Within r²SCAN, a (20-21) slab of Y3GeN2 (space group P63/mmc, no. 194) is found to have a surface energy per unit area of 1.26 J/m².
Pr2Co2Al (space group Immm, no. 71) was studied in RPA on RPBE's orbitals, for PBEsol's lowest face, where its RPA surface energy equals 1.32 J/m².
Within HSEsol, La11Au12AlBi16 (space group P1, no. 1) is found to have an atomic volume of 26.8 Å3/atom.
Within r2SCANh, MgGa2SnN4 (space group Pc, no. 7) is found to have an atomic volume of 12.4 Å3/atom.
Within r²SCAN, a (-111) slab of Bi14WO24 (space group P1, no. 1) is found to have a H adsorption energy at an anion site of 0.44 eV.
RbP3O8 (space group Pc, no. 7) was studied in HSE06, where its computed direct band gap equals 6.92 eV and its bandgap calculated with spin–orbit coupling (SOC) equals 6.91 eV.
Within G0W0 from r2SCAN (with r2SCAN's spin-orbit coupling added), AgCd2AlTe4 (space group I-42m, no. 121) is found to have a computed smallest direct gap from G0W0 with spin-orbit coupling of 1.80 eV and a computed minimum direct gap minus fundamental gap from G0W0 with spin-orbit coupling of 0.00 eV.
A (10-10) slab of 413 MAX phase AlTi4N3 was studied in PBEsol, where its surface energy per unit area equals 2.01 J/m².